Computed values

At the r2SCAN level, Zn2SSe (space group R3m, rhombohedral) shows a crystallographic density Dx of 4.756 g/cc, a mean nearest-neighbour distance of 2.362 angstrom, a lattice constant a of 3.906 angstrom, a cell length c of 19.16 angstrom and a shortest interatomic distance involving Zn of 2.329 angstrom.

According to PBE, PbMo5Ge6 (space group P3m1, trigonal) has a crystallographic density Dx of 7.593 g/cc, a mean nearest-neighbour distance of 2.631 angstrom, a lattice constant a of 3.983 angstrom, a cell length c of 17.87 angstrom and a mean bond length between the Mo site and its 4 nearest neighbours of 2.592 angstrom.

At the PBE level, IrPd2NiGe2 (space group P-4m2, tetragonal) (+1.6% axial strain in the [001] direction) shows a D(E) averaged from about 0.2 eV below to about 0.2 eV above EF of 0.383 states/eV per atom, an E_strained − E_unstrained of 2.028 meV/atom and a uniaxial stress σ (positive in tension) of 2.864 GPa.

At the MACE-MPA-0 (machine-learned potential) level, LaGdO2S (space group P3m1) (-1.5% uniaxial strain along [11-20]) shows an E_strained − E_unstrained of 1.653 meV/atom and a uniaxial stress σ (positive in tension) of -1.900 GPa.

At the PBE level, NbMoS3 (space group P2_1/m, monoclinic) shows a d_avg (S site to first-shell neighbours) of 2.513 angstrom.

At the PBEsol level, YC2 (space group P6/mmm, hexagonal) shows a D(E) averaged from about 0.2 eV below to about 0.2 eV above EF of 0.400 states/eV per atom, an average band velocity magnitude at EF of 6.486 10⁵ m/s, an arithmetic mean of the Voigt and Reuss shear moduli of 122.4 GPa, a polycrystalline Young's modulus (Hill) of 308.6 GPa, an elastic modulus C11 of 314.4 GPa and an elastic modulus C12 of 137.9 GPa.

At the PBE+D3(BJ) level, GaP (space group F-43m, cubic) (constrained to the GaAs lattice) (remark: doubtful) shows a direction-averaged optical dielectric constant of 12.39 and a static refractive index n(0) averaged over directions of 3.520. Measurements on unstrained GaP (zinc blende, F-43m) find a refractive index of 3.452 (at 545 nm). Measurements on unstrained GaP (zincblende, F-43m) find an electronic permittivity of 9.04.

According to PBE, ScAlO3 (space group R32, rhombohedral) (R3 ordered phase, 43% dissimilar pairs) has a total energy with respect to the R3c-ordered phase of 37.12 meV/atom.